DFT results

Calculations on yttrium scandium aluminum oxide (YScAl₂O₆) (P2₁/c) (P = 7.5 GPa) with DFT-r2SCAN yield a hole eff. mass (directional harmonic avg.) of 1.181 m_0.
Calculations on Mg2Zn2TeSe3 (Fmm2) (+1.5% biaxial strain in the (001) plane) with DFT-PBE yield a hole eff. mass (directional harmonic avg.) of 0.334 m_0, an energy relative to the unstrained structure of 1.912 meV per atom and a mean biaxial stress (tension positive) of 0.778 GPa.
With PBEsol+D3(BJ), we obtain for BiSbSe₂Te (R3m) (remark: doubtful: the gap is so narrow that the bands may be inverted) a hole eff. mass (directional harmonic avg.) of 0.068 m_0.
Calculations on gamma-HMnO2 (P21/c) (at 4 GPa) with MS2 yield a hole eff. mass (directional harmonic avg.) of 3.136 m_0 and a largest local spin magnetic moment μ_spin of 3.526 μ_B.
With DFT-PBEsol, we obtain for lithium niobate (C2/m) (+1% equibiaxial strain in (001), other strain components zero) a hole eff. mass (directional harmonic avg.) of 1.488 m_0, an energy relative to the unstrained structure of 1.656 meV per atom and a mean biaxial stress (tension positive) of 2.682 GPa.
Calculations on a sheet of NiV2O6 with PBEsol+U (remark: doubtful) yield a hole eff. mass (directional harmonic avg.) of 2.303 m_0.
With GFN1-xTB (tight binding), we obtain for Ge₅Si₉ (R3m) (remark: doubtful: the gap is so narrow that the bands may be inverted) a hole eff. mass (directional harmonic avg.) of 0.271 m_0.
Calculations on Pb2BiNbO6 (Amm2) with DFT-PBE (remark: doubtful: the k-points may have missed a band edge, or a crossing of bands) yield a hole eff. mass (directional harmonic avg.) of 0.913 m_0.
With DFT-PBE, we obtain for RbLuAsI (R3m) (P = 4 GPa) a hole eff. mass (directional harmonic avg.) of 0.745 m_0.
With PBEsol+D3(BJ), we obtain for ordered In₀.₁₂₅Ga₀.₇₅Al₀.₁₂₅N (Cm) (+3% uniaxial deformation along [100]) a hole eff. mass (directional harmonic avg.) of 0.485 m_0.
Calculations on rutile GeO2 (P42/mnm) (+1% biaxial strain in the (100) plane) with DFT-r2SCAN yield a hole eff. mass (directional harmonic avg.) of 1.323 m_0, an energy relative to the unstrained structure of 2.314 meV per atom and a mean biaxial stress (tension positive) of 4.404 GPa.
With DFT-PBEsol, we obtain for ordered Mg₀.₄Zn₀.₆O (Imm2) (-1.5% uniaxial deformation along [100]) (remark: doubtful) a hole eff. mass (directional harmonic avg.) of 0.769 m_0.
With RPBE, we obtain for Li2TaNbO6 (R-3) (at 8 GPa) (remark: doubtful: the k-points may have missed a band edge, or a crossing of bands) a hole eff. mass (directional harmonic avg.) of 0.856 m_0.
With DFT-PBEsol, we obtain for HfSn3O8 (I-42m) (at 10 GPa) a hole eff. mass (directional harmonic avg.) of 1.715 m_0.
With DFT-PBEsol, we obtain for ordered ZnGe₀.₅Si₀.₅N₂ (P2₁) (biaxially strained by -1.5% in the (001) plane) (remark: doubtful) a hole eff. mass (directional harmonic avg.) of 0.760 m_0.
Calculations on Cd2Mg6S5Se3 (P3m1) (+1.5% biaxial strain in the (0001) plane) with DFT-PBEsol yield a hole eff. mass (directional harmonic avg.) of 0.439 m_0, an energy relative to the unstrained structure of 2.904 meV per atom and a mean biaxial stress (tension positive) of 1.327 GPa.